DFT results

Rb2GeS3 [C2/m] / derived from HSE06, and from the study of self-trapping (r²SCAN+rVV10, with the carrier's self-interaction removed) / calculated band gap minus the self-trapped hole level depth: 2.30 eV